[HSE] zinc-blende gallium monophosphide, Hf_{Ga}, charge 0, spin 1/2, about D2 symmetry, nucleus: P with 4 Ga at 2.35 to 2.36 Å, 5.99 Å from the atom with the most spin, mean of 4 alike (remark: the isotropic part lacks core polarization): smallest-magnitude principal value of the ³¹P hyperfine tensor = 13.3 MHz, median-magnitude eigenvalue of A(³¹P) = 13.7 MHz, strongest principal phosphorus-31 hyperfine coupling = 18.0 MHz